Simulation summary

OH-terminated m-HfO2(-111) (terminal OH: 2.3 nm⁻², bridging OH: 2.3 nm⁻²), C atom (in C12H27HfO3; bonded to O and 3 C; one of 3 alike) of the adsorbed product of the step O-H* + Hf(OtBu)4 → O-Hf(OtBu)3* + tBuOH, coverage 0.76 per nm² / HSE06 ΔSCF on r2SCAN+rVV10 geometries (remark: its lab check passed, but had no case like this; the product may have lower forms) / C 1s binding energy (referenced to the vacuum level of the adsorbate-free surface, calibrated to one measured line) 291.94 eV
α-cristobalite SiO2(101) with 4.9 single silanols per nm², C atom (in CH4InO; bonded to 3 H and In) of the adsorbed product of the step O-InMe2* + H2O → O-InMe(OH)* + CH4 (earlier: InMe3 binds at O-H and loses Me as CH4), coverage 0.61 per nm² / r2SCAN ΔSCF on r2SCAN+rVV10 geometries (remark: its lab check passed, but had no case like this; the product may have lower forms) / C 1s binding energy (referenced to the vacuum level of the adsorbate-free surface, calibrated to one measured line) 290.17 eV
Ir(111) surface with a 1/4 ML (2×2) oxygen overlayer in fcc hollow sites, C atom (bonded to N and 2 C; C-N 1.36 Å, C-C 1.40 to 1.41 Å) of intact adsorbed benzotriazole, coverage 0.98 per nm² / PBEsol ΔSCF on r2SCAN+rVV10 geometries (remark: its lab check passed, but had no case like this) / C 1s core-level binding energy (CLBE, Fermi-level reference, aligned to one measured peak) 285.38 eV
bare (0001)-oriented ruthenium surface, C atom (bonded to H and 2 N, and to Ru of the surface) of intact adsorbed imidazole, coverage 0.99 per nm² / r2SCAN ΔSCF on r2SCAN+rVV10 geometries (remark: its lab check passed, but had no case like this) / C 1s core-level binding energy (CLBE, Fermi-level reference, aligned to one measured peak) 285.85 eV
Si(100)(2×1) with 0.5 ML OH and 0.5 ML H paired on each dimer, with OH confined to one side of the row, C atom (in C2H6Al; bonded to 3 H and Al; one of 2 alike) of reacted AlMe3 (split into C2H7AlO (with OH from the slab, on O) and CH3 (on Si)), coverage 0.85 per nm² / PBEsol ΔSCF on r2SCAN+rVV10 geometries (remark: its lab check passed, but had no case like this; other products may be lower) / C 1s binding energy (referenced to the vacuum level of the adsorbate-free surface, calibrated to one measured line) 288.08 eV
bare Mo(110), C atom (in C4H10Ga; bonded to 3 H and C; C-C 1.53 Å) of reacted GaEt3 (split into C4H10Ga (on Mo) and C2H5 (on Mo)), coverage 0.89 per nm² / RPBE ΔSCF on r2SCAN+rVV10 geometries (remark: its lab check passed, but had no case like this; other products may be lower; a charge-transfer final state, so the main line may lie higher) / C 1s core-level binding energy (CLBE, Fermi-level reference, aligned to one measured peak) 284.74 eV
amorphous Al2O3 with 7.2 OH groups/nm², C atom (in C3H9Si; bonded to 3 H and Si; one of 3 alike) of reacted SiMe3Cl (split into C3H9Si (on O) and Cl (with no bond to the surface)), coverage 0.90 per nm² / PBEsol ΔSCF on r2SCAN+rVV10 geometries (remark: its lab check passed, but had no case like this; one small patch, and a learned potential made the glass; the surface is metastable, as it has a lower form; other products may be lower) / C 1s binding energy (referenced to the vacuum level of the adsorbate-free surface, calibrated to one measured line) 289.17 eV
bare GaAs(110), C atom (bonded to 2 H, C and S) of intact adsorbed EtSH, coverage 0.74 per nm² / HSE06 ΔSCF on r2SCAN+rVV10 geometries (remark: its lab check passed, but had no case like this; less sure, as electrons probably drifted into a level that the hole pulls down) / C 1s binding energy (referenced to the vacuum level of the adsorbate-free surface, calibrated to one measured line) 290.82 eV